Q: What does r2SCAN molecular dynamics give for one impact of a neutral 25 eV Br atom on adsorbate-free monoclinic HfO2(-111) (perpendicular incidence, aimed 0.1 Å off the highest Hf atom, path 1.69 Å from O (at the top) and 0.10 Å from Hf (0.9 Å below the top), substrate at 0 K) (remark: the total energy wasn't well conserved; one trajectory, not a mean)?
A: The greatest recoil energy of any of the slab's O atoms is 3.67 eV and the greatest recoil energy of any of the slab's Hf atoms is 16.93 eV.

Q: What does r2SCAN molecular dynamics give for one impact of a neutral 25 eV Ar atom on rearranged form of amorphous SiO2 with F (incident along the normal, aimed at a point 0.1 Å from the highest atom, which is F, on a line that passes 0.10 Å from F 0.8 Å above the top and 1.02 Å from Si 0.4 Å below the top, slab at 0 K) (remark: the total energy wasn't well conserved; one trajectory, not a mean; a learned potential made the glass)?
A: The greatest recoil energy of any of the slab's O atoms is 1.95 eV, the greatest recoil energy of any of the slab's Si atoms is 4.22 eV and the greatest recoil energy of any of the slab's F atoms is 12.45 eV.